DFT results

When the reaction Mo(CO)6 → Mo(CO)5* + CO* at a full inhibitor layer of trichloro(propyl)silane (bound by Si(nPr)Cl3 → SiC3H7* + 3 Cl*; 1.3 per nm²) on clean (110) facet of W (1.48 nm² cell) is calculated with r2SCAN+rVV10 (remark: an unconfirmed saddle; the inhibitors move aside, over an unknown barrier), the QTAIM charge of the reacting W atom at the transition state is 0.39 e, the QTAIM charge of the reacting Mo atom at the transition state is 1.40 e and the QTAIM charge of the reacting C atom at the transition state is 0.30 e.